Simulation summary

Compound, Space group, Case, Theory, Remark, Surface energy σ [J/m2]
intermetallic Mg3Y2Au4, P-3m1, "(10-10) surface plane, 16.4 Å film", DFT-PBEsol, "doubtful: the cells may differ in a second way, such as a distortion that only some of them made, so their differences needn't come from the stated change", 1.1